According to HSE06 on r2SCAN geometries, Cu_Ga at the Ga core of the 30° Shockley partial dislocation in gallium antimonide (F-43m) (Burgers vector 1/6⟨112⟩, line along ⟨110⟩, glide plane (111), core structure: glide set, with its core atoms paired along the line, one defect per 17.3 Å of line) (remark: the same calculation in r2SCAN missed its lab check in Si; an electronic state is unsure) has an Eb to the dislocation (Eb > 0 attractive), EF at midgap, q_core = 0, q_bulk = -2 of 0.26 eV, a defect–dislocation binding energy for q = 0, positive for attraction of 0.79 eV, a defect–dislocation binding energy for q = -1, positive for attraction of 0.22 eV and a defect–dislocation binding energy for q = -2, positive for attraction of -0.03 eV.
According to HSE06 on r2SCAN geometries, As_N at an a-type edge threading dislocation in aluminum nitride (P6_3mc) (Burgers vector 1/3⟨11-20⟩, line along [0001], glide plane (1-100), core structure: 4 ring, one defect per 10.0 Å of line) (remark: the same calculation in r2SCAN missed its lab check in Si; the clean core has a lower form, which was corrected for; the core shifts or is rebuilt, so it depends on the defects' spacing) has an Eb to the dislocation (Eb > 0 attractive), EF − E_VBM = 0.5 eV of 6.74 eV and an Eb to the dislocation (Eb > 0 attractive), EF − E_VBM = 3.72 eV of 4.54 eV.
At the r2SCAN level, Cu on In's site at the P core of the Lomer edge dislocation in InP (F-43m) (Burgers vector 1/2⟨110⟩, line along ⟨110⟩, glide plane (001), core structure: 5/7 ring, one defect per 16.7 Å of line) (remark: this method missed its lab check in Si; includes the potential of a charged line, which depends on the cell; the crystal between the cell's cores is strongly sheared) shows an Eb to the dislocation (Eb > 0 attractive), EF − E_VBM = 0.37 eV of 1.02 eV and an Eb to the dislocation (Eb > 0 attractive), EF − E_VBM = 0.61 eV of 0.92 eV.
According to RPBE on PBEsol geometries, P substituting for Mo at a ⟨100⟩ edge dislocation in molybdenum (Im-3m) (slip vector ⟨100⟩ on (011), line sense along ⟨011⟩, one defect per 8.9 Å of dislocation length) (remark: the same calculation in r2SCAN missed its lab check in other metals) has a dislocation binding energy Eb (Eb > 0 means attraction) of 2.55 eV.